DFT results

- cubic PbAc₂MnO₆ (Fm-3m): r²SCAN+U maximum atomic magnetic moment μ_max 3.82 μ_B, saturation magnetization 0.00 T, spin polarization ratio at the Fermi energy (absolute value) 0.0 %, magnetic energy difference ΔE = E_other − EFM (lowest-energy other order) -140 meV per magnetic atom